Formula  Symmetry  System  Method  Remark  log₁₀ solubility of O (O/host atomic ratio) at 100 °C  log₁₀ solubility of O (O/host atomic ratio) at 400 °C  log₁₀ solubility of O (O/host atomic ratio) at 800 °C
Mo3Al  Pm-3n  interstitial O (O_i), O2 partial pressure of 1 bar, provided no compound precipitates  PBEsol on rescaled r²SCAN geometries  not checked against measurements  -4.1  -4.2  -4.0
Al  Fm-3m  interstitial O (O_i), O2 partial pressure of 1 bar, provided no compound precipitates  RPBE on rescaled r²SCAN geometries  the same calculation in r2SCAN missed its lab check on heats of solution; beyond the dilute limit, so only a formal value  35.0  17.4  9.3